First-principles data

CdZnO2 (Cm), (001) plane strained biaxially by +0.75%
functional: DFT (PBE)
distance from O to its farthest first-shell neighbor: 2.265 Å
relative change in the (001) interplanar spacing: -0.887 %

TiWO5 (Pmn2_1), (001) plane strained biaxially by -1.2%
functional: DFT (r2SCAN)
distance from O to its farthest first-shell neighbor: 2.012 Å
relative change in the (001) interplanar spacing: 0.989 %

ZnSnO2 (Pm), (001) plane strained biaxially by +0.75%
functional: DFT (PBE)
distance from O to its farthest first-shell neighbor: 2.239 Å
relative change in the (001) interplanar spacing: -0.897 %

SiO2 (C2), +2% biaxial strain in the (001) plane
functional: DFT (PBE)
distance from O to its farthest first-shell neighbor: 1.657 Å
relative change in the (001) interplanar spacing: -1.564 %

sillimanite (Al2SiO5) (Pnma), (100) plane strained biaxially by +3%
functional: DFT (PBEsol)
distance from O to its farthest first-shell neighbor: 1.943 Å
relative change in the (100) interplanar spacing: -3.080 %

SnGeO4 (Cmmm), (010) plane strained biaxially by +1.5%
functional: DFT (PBE)
distance from O to its farthest first-shell neighbor: 2.103 Å
relative change in the (010) interplanar spacing: -0.337 %

SnSi3O8 (C2/m), -2% biaxial strain in the (010) plane
functional: DFT (PBEsol)
distance from O to its farthest first-shell neighbor: 2.010 Å
relative change in the (010) interplanar spacing: 1.254 %

TiVO4 (Cmmm)
functional: DFT (PBEsol)
distance from O to its farthest first-shell neighbor: 1.994 Å